Calculated properties

formula  case  method  remark  result
α-cristobalite SiO2(101) with 4.9 single silanols per nm²  band of the O-H stretch of weakly hydrogen-bonded OH bonded to Si (the higher in wavenumber of 2 such; 2 modes per cell) at the reacting site before the step O-H* + BCl3 → O-BCl2* + HCl, 1.6 nm² cell  r2SCAN+rVV10  -  average length of the stretching bonds 0.964 Å; interatomic force constant along the bond axis, from the Cartesian Hessian 48.9 eV/Å²; H···O hydrogen-bond length 2.55 Å
H-terminated Si(100)-(2×1) (one H per dimer atom)  band of the symmetric C-H stretch of CH2 bonded to two C (one mode per cell) at the reacting site after the step Si-H* + Ru(EtCp)(dmpd) → Si-Ru(EtCp)* + Hdmpd (dmpd = 2,4-dimethylpentadienyl), 1.2 nm² supercell  DFT (PBEsol)  the product may have lower forms  average length of the stretching bonds 1.110 Å
β-Si3N4(0001) with 6.0 OH and 6.0 NH per nm²  band of the N-H stretch of hydrogen-bonded NH bonded to two Si (one mode per cell) at the reacting site before the step O-H* + SiMe3(NMe2) → O-SiMe3* + HNMe2, 1.5 nm² cell  r2SCAN+rVV10  -  average length of the stretching bonds 1.021 Å; interatomic force constant along the bond axis, from the Cartesian Hessian 38.5 eV/Å²; H···O hydrogen-bond length 2.20 Å
amorphous InGaZnO4 with 6.9 OH/nm²  band of the O-H stretch of weakly hydrogen-bonded OH bonded to two Zn (one mode per cell) at the reacting site after the step O-H* + SiH3(NiPr2) → O-SiH3* + HNiPr2, 1.2 nm² supercell  DFT (PBEsol)  one small patch, and a learned potential made the glass; the product may have lower forms  average length of the stretching bonds 0.985 Å
O/Ru(0001) at θ = 1/4 ML, hcp hollow sites, (2×2)  band of the Hf-O stretch of O bonded to Hf and two Ru (one mode per cell) at the reacting site after the step HfCl4 → HfCl3* + Cl*, 1.0 nm² supercell  rev-vdW-DF2  the product may have lower forms  average length of the stretching bonds 1.955 Å
bare Ir(111) surface  band of the symmetric C-H stretch of CH2 bonded to C and Zn (one mode per cell) at the reacting site before the step ZnEt* → Zn* + Et* (earlier: ZnEt2 dissociates at its bond to Et), 1.0 nm² supercell  DFT (PBEsol)  -  average length of the stretching bonds 1.105 Å